crystal, case, theory, remark, TS energy relative to separated reactants [eV], activation barrier relative to the adsorbed state [eV], "transition-state energy difference between the inhibited and uninhibited surfaces (inhibited − uninhibited, each at its best site) [eV]"
"methylated amorphous SiO2 (a model of SiOCH), with 2.8 Si-CH3 and 1.4 OH per nm²", "reaction O-H* + RuCpEt(CO)2 → O-Ru(C5H5)(CO)2* + C2H6 (RuCpEt(CO)2 = dicarbonyl(cyclopentadienyl)(ethyl)ruthenium) at a full inhibitor layer of bis(dimethylamino)dimethylsilane (bound by SiMe2(NMe2)2 + H* → SiC4H12N* + C2H7N; 0.7 per nm²), 1.45 nm² cell", HSE06-D3(BJ)//r2SCAN+rVV10, not checked against measurements; an unconfirmed saddle; one patch of a glass that a learned potential made; the slab may have a lower form, 1.64, 2.36, 0.84